Calculated properties

1. SnPt2S3Se3 (Cm, No. 8): HSE12 theoretical E_gap 0.84 eV
2. cesium hexafluorosilicate (Cs2SiF6) (Fm-3m, No. 225), -2% (111) biaxial strain: sX-LDA theoretical E_gap 9.39 eV
3. chromium hexafluoride (CrF6) (R-3, No. 148): r²SCAN50 theoretical E_gap 6.16 eV
4. CaMn2O3 (Immm): HSE06 theoretical E_gap 2.31 eV
5. Ba2Cu2Cd2O5 (C2/m, No. 12): r²SCAN+D3(BJ)-ATM theoretical E_gap 0.77 eV
6. Sc3TiN4 (P2/c): optPBE-vdW theoretical E_gap 0.00 eV
7. TiZrTaSe6 (P3m1): GAM theoretical E_gap 0.00 eV
8. half-Heusler YNiBi, +1% (001) biaxial strain: GW (G₀W₀@PBE) theoretical E_gap 0.54 eV
9. Pd3In2Sn3 (R-3m): optB88-vdW theoretical E_gap 0.00 eV
10. C4H12F4O2S2Sn2 (P-1), at 1.5 GPa: HISS+SOC theoretical E_gap 5.43 eV
11. InMnGaF6 (P312, No. 149): LDA theoretical E_gap 1.68 eV
12. CsNaMg2P2 (P4mm, No. 99): mTASK theoretical E_gap 3.43 eV